Computed values

Q: What does r²SCAN give for V6Ti6N11 in C2/m, No. 12?
A: The formation energy is -1.6 eV/atom.

Task: estimate the r²SCAN+rVV10 result for In2SnO2 in P3m1.
Answer: formation energy -1.2 eV/atom

Q: What does r²SCAN give for ordered Zr0.5Ti0.5O2 in C2/m, No. 12?
A: The formation energy is -3.5 eV/atom.
In experiments on ZrTiO4 (Pbcn), the formation enthalpy is -2024.1 kJ/mol (298 K).

Q: What does r²SCAN give for Ni4Fe3NaSb4 in P-43m, No. 215?
A: The formation energy is -0.1 eV/atom.

Q: What does r²SCAN give for post-aragonite strontium carbonate?
A: The formation energy is -2.4 eV/atom.
In the lab, SrCO3 (Pnma) shows a formation enthalpy of -1220.1 kJ/mol (298 K).

Task: estimate the r²SCAN result for Ti2FeIr in P4/mmm.
Answer: formation energy -0.6 eV/atom

Q: What does r²SCAN give for AlNbZr in I41md, No. 109?
A: The formation energy is -0.4 eV/atom.

Task: estimate the r²SCAN+U result for nickel diphosphate in C2/c, No. 15.
Answer: formation energy -2.1 eV/atom

Q: What does r²SCAN give for Ta4Si in Ccce, No. 68?
A: The formation energy is -0.3 eV/atom.

Task: estimate the r²SCAN result for Ga8Si in Imma, No. 74.
Answer: formation energy 0.0 eV/atom

Q: What does r²SCAN+rVV10 give for CrFeTe5 in Pnnm, No. 58?
A: The formation energy is -0.2 eV/atom.

Q: What does r²SCAN+U give for Mn2Fe4O3(PO4)3 in C2/c?
A: The formation energy is -2.1 eV/atom.

Q: What does r²SCAN give for Sc3O4 in P-3m1?
A: The formation energy is -3.5 eV/atom.

Task: estimate the r²SCAN result for nickel digermanide in Fm-3m, No. 225 (non-spin-polarized).
Answer: formation energy -0.1 eV/atom

Task: estimate the r²SCAN+U result for MnCoZn2O4 in P3m1, No. 156.
Answer: formation energy -1.6 eV/atom

Q: What does r²SCAN+U give for VAg2CaO4 in P-1, No. 2?
A: The formation energy is -2.0 eV/atom.

Task: estimate the r²SCAN+U+rVV10 result for TiCrF8 in C2/c, No. 15.
Answer: formation energy -3.1 eV/atom

Q: What does r²SCAN give for SnInNb2 in P-6m2, No. 187?
A: The formation energy is 0.0 eV/atom.

Q: What does r²SCAN give for FeHSe2 in Pca21?
A: The formation energy is 0.0 eV/atom.

Task: estimate the r²SCAN+rVV10 result for Cr4Sb2P3 in Pm, No. 6.
Answer: formation energy -0.4 eV/atom

Task: estimate the r²SCAN+U+rVV10 result for ZrNiF7 in P21/c, No. 14.
Answer: formation energy -3.0 eV/atom

Task: estimate the r²SCAN result for LiThHfN3 in Pnma (no spin).
Answer: formation energy -1.6 eV/atom

Q: What does r²SCAN give for Ir6MnW5 in Pmm2, No. 25?
A: The formation energy is -0.3 eV/atom.

Q: What does r²SCAN+U+rVV10 give for FeCs3I5 in Pma2, No. 28?
A: The formation energy is -1.3 eV/atom.